Calculations on Ba₂OTe (space group P4/nmm) with r2SCAN+rVV10 yield a ρ of 5.48 g/cm3, an E_compound − E_competing phases of -47 meV/atom and an atomisation energy per atom of 4.97 eV atom⁻¹.